Calculated properties

MgAl2N2F2 in F-43m, No. 216 by r2SCAN meta-GGA -> computed energy band gap 1.58 eV
LiPSe2 in Cc, +0.8% biaxial strain in the (100) plane by GGA-PBE -> computed energy band gap 0.94 eV